Simulation summary

HSE06 predicts that BaZnSi (space group P-6m2) has a K0 of 46 GPa.
PET-MAD-S 1.6 (machine-learned potential) predicts that Zn3Pt2Sc (space group P6/mmm, no. 191) has a K0 of 133 GPa.